Simulation summary

Formula, Space group, Case, Theory, Result
face-centered cubic Pt, -, "substitutional Mg impurity (Mg_Pt), 1 of 27 replaced", DFT (r2SCAN), electronic density of states near the Fermi level (within about 0.4 eV) 1.287 states/eV per atom
Mo2PtAl9, R3, "Ga substituting for Al (site 3 of 5), 1 in 36", DFT (r2SCAN), electronic density of states near the Fermi level (within about 0.4 eV) 0.377 states/eV per atom
hexagonal Pd6BaSi4, P-6m2, "neutral Si interstitial (Si_i), periodic cell with 33 atoms", HISS, electronic density of states near the Fermi level (within about 0.4 eV) 0.301 states/eV per atom
tetragonal Ir6WTa, P4/mmm, "neutral Ta-on-Ir antisite (Ta_Ir) (site 1 of 2), periodic cell with 32 atoms", hybrid DFT (HSE06), electronic density of states near the Fermi level (within about 0.4 eV) 0.322 states/eV per atom
monoclinic GaCu2AuMg4, C2/m, -, HISS, electronic density of states near the Fermi level (within about 0.4 eV) 0.238 states/eV per atom
hexagonal CuRhMg2Ba4, P-6m2, "Au atom occupying a Cu lattice site (Au_Cu), 1 of 4 replaced", DFT-PBEsol, electronic density of states near the Fermi level (within about 0.4 eV) 0.872 states/eV per atom
orthorhombic CoIr2Ru2, Immm, -, DFT (r2SCAN), electronic density of states near the Fermi level (within about 0.4 eV) 0.978 states/eV per atom; spin polarization P close to the Fermi level -8.99 %; highest spin moment of any atom 1.565 μ_B
orthorhombic Al2Ag2Sr, Cmme, -, hybrid DFT (HSE06), electronic density of states near the Fermi level (within about 0.4 eV) 0.421 states/eV per atom
hexagonal BiPd2, P-62m, -, r²SCAN+rVV10, electronic density of states near the Fermi level (within about 0.4 eV) 0.471 states/eV per atom
rhombohedral Al9Ni2TiPt3, R3, -, DFT-PBEsol, electronic density of states near the Fermi level (within about 0.4 eV) 0.439 states/eV per atom; mixing energy relative to PtNiAl3 and PtTiAl3 in the P3m1 structure 63.13 meV atom⁻¹
monoclinic Pd8PtSr3, C2/m, -, vdW-DF2, electronic density of states near the Fermi level (within about 0.4 eV) 0.627 states/eV per atom
ScZnGaAl, Pmmm, -, DFT (LDA), electronic density of states near the Fermi level (within about 0.4 eV) 0.326 states/eV per atom